Crystal	Symmetry	System	Method	Result
HfCuNi	I4mm	-	r2SCAN	average DOS within approximately ±0.2 eV of the Fermi level 0.361 states/eV per atom; avg. Fermi velocity v$_{F}$ 5.132 10⁵ m/s; orientationally averaged unscreened plasma frequency 4.421 eV; ω$_{p}$ (basal plane) 4.670 eV; intraband plasma frequency ω$_{p}$ (E ∥ c) 3.875 eV; orientation-averaged ρλ product 14.13 10⁻¹⁶ Ω m²
HfTa4	C2/m	-	vdW-DF3-opt2	average DOS within approximately ±0.2 eV of the Fermi level 1.489 states/eV per atom
GaBAsSb	Pmm2	at 1.5 GPa	r2SCAN	average DOS within approximately ±0.2 eV of the Fermi level 0.028 states/eV per atom
TaTi$_{2}$	Cmmm	-	HISS+SOC	average DOS within approximately ±0.2 eV of the Fermi level 1.335 states/eV per atom
Ta$_{3}$Rh	Pm$\bar{3}$n	-	PBEsol	average DOS within approximately ±0.2 eV of the Fermi level 0.508 states/eV per atom; polycrystalline shear modulus in the Voigt-Reuss-Hill approximation 114.5 GPa; polycrystalline Young's modulus (Hill) 296.8 GPa; elastic stiffness constant C$_{11}$ 482.6 GPa; elastic stiffness constant C$_{12}$ 123.3 GPa; elastic stiffness constant C$_{44}$ 83.93 GPa
ordered Ti$_{2}$Mo$_{0.5}$W$_{0.5}$C$_{2}$	Pm	+1.5% equibiaxial strain in (001), other strain components zero	r2SCAN	average DOS within approximately ±0.2 eV of the Fermi level 0.301 states/eV per atom; E$_{strain}$ 9.043 meV/atom; average in-plane normal stress (+ tensile, − compressive) 7.868 GPa
ZrPd2Sn	Fm-3m	-	PBEsol	average DOS within approximately ±0.2 eV of the Fermi level 0.438 states/eV per atom; avg. Fermi velocity v$_{F}$ 4.872 10⁵ m/s
LaPtIrP2	I-4m2	-	SCAN	average DOS within approximately ±0.2 eV of the Fermi level 0.631 states/eV per atom
Mn$_{5}$Si	Cmmm	-	AM05	average DOS within approximately ±0.2 eV of the Fermi level 1.226 states/eV per atom; electron spin polarization in an energy window around E$_{F}$ 44.85 %; maximum atom-resolved spin moment 2.205 μB
CuSn2	Pnnm	-	WC	average DOS within approximately ±0.2 eV of the Fermi level 0.397 states/eV per atom
NbPd$_{2}$	Immm	-3% equibiaxial strain in (100), other strain components zero	r2SCAN	average DOS within approximately ±0.2 eV of the Fermi level 0.551 states/eV per atom; avg. Fermi velocity v$_{F}$ 5.749 10⁵ m/s; E$_{strain}$ 47.99 meV/atom; average in-plane normal stress (+ tensile, − compressive) -17.77 GPa
NbAuAl$_{2}$	P4/mmm	at the lattice parameters of NbRhAl$_{2}$	rev-vdW-DF2	average DOS within approximately ±0.2 eV of the Fermi level 0.368 states/eV per atom; avg. Fermi velocity v$_{F}$ 5.717 10⁵ m/s
VZr$_{2}$S$_{3}$Se$_{3}$	P3m1	-	rVV10	average DOS within approximately ±0.2 eV of the Fermi level 0.279 states/eV per atom; electron spin polarization in an energy window around E$_{F}$ 71.98 %; polycrystalline shear modulus in the Voigt-Reuss-Hill approximation 22.47 GPa; polycrystalline Young's modulus (Hill) 56.40 GPa; elastic stiffness constant C$_{11}$ 110.9 GPa; elastic stiffness constant C$_{12}$ 31.79 GPa
MgNi2B2	I4/mmm	-	HSE06	average DOS within approximately ±0.2 eV of the Fermi level 0.406 states/eV per atom
TiW$_{2}$Mo$_{2}$C$_{5}$	P3m1	-	OFR2	average DOS within approximately ±0.2 eV of the Fermi level 0.341 states/eV per atom; electron spin polarization in an energy window around E$_{F}$ 23.85 %; maximum atom-resolved spin moment 0.434 μB
HfPd$_{2}$Cu	I4/mmm	-	WC	average DOS within approximately ±0.2 eV of the Fermi level 0.375 states/eV per atom; avg. Fermi velocity v$_{F}$ 5.395 10⁵ m/s